Computed values

orthorhombic CsUWO6 (Imma) by r2SCAN+U → a-axis electron effective mass 0.62 m0, electron effective mass along c 1.2 m0, electron m* (∥ b) 2.2 m0
CsPdF6 (R-3m) by DFT (r2SCAN) → calculated total gap width in the non-metallic spin channel 2.94 eV
tetragonal TiNi12Zn3 (P4/mmm) by DFT (r2SCAN) → Ti-site Vzz 0.03 ×10²¹ V/m²
orthorhombic Y6RhPd2 (Immm) by DFT (r2SCAN) → average volume of yttrium atoms by Bader partitioning 21.0 Å³, average volume of rhodium atoms by Bader partitioning 40.0 Å³, average volume of palladium atoms by Bader partitioning 30.0 Å³
tetragonal La2Ag4Ga3Al (P-4m2) by DFT (r2SCAN) → stiffness matrix element C11 122 GPa, stiffness matrix element C12 49.0 GPa, stiffness matrix element C13 75.8 GPa, stiffness matrix element C33 103 GPa, stiffness matrix element C44 39.7 GPa, stiffness matrix element C66 25.5 GPa
Y2PdTe (R-3m) by r2SCAN+rVV10 → Y 4d electron count per atom (filled states) 1.9, occupied Y 4d band center relative to the Fermi level -2.58 eV, Pd 4d electron count per atom (filled states) 9.3, occupied Pd 4d band center relative to the Fermi level -3.69 eV, Te 5s electron count per atom (filled states) 1.7, occupied Te 5s band center relative to the Fermi level -12.05 eV
tetragonal SrYPt2 (P4/mmm) by DFT (r2SCAN) → maximum ρλ over the transport axes 13.6 ×10⁻¹⁶ Ω m²
BiMgGaS4 (Imma) by DFT (r2SCAN) → S 3p electron count per atom (filled states) 4.9, S 3p-band center vs. VBM (occupied states) -2.69 eV
Cr2MnFeN (P4/mmm) by DFT (r2SCAN) (remark: metallic, and in good metals electrons carry most of the heat) → B/G ratio 1.28, vl 6.56 km/s, speed of sound (transverse waves) 4.06 km/s, mean sound speed 4.48 km/s, ΘD 589 K, lower limit of lattice thermal conductivity 1.6 W/m·K
orthorhombic Ta2Ru3Ga (Cmmm) by DFT (r2SCAN) → mean atoms-in-molecules (AIM) charge on Ta 1.31 e, mean atoms-in-molecules (AIM) charge on Ru -1.00 e, mean atoms-in-molecules (AIM) charge on Ga 0.36 e
Y6Ag2Zn (Immm) by DFT (r2SCAN) → calculated bandgap 0.00 eV
Mg5Au (Cmcm) by DFT (r2SCAN) → shortest Mg–Au distance 2.78 Å, smallest magnesium–magnesium separation d_min 3.00 Å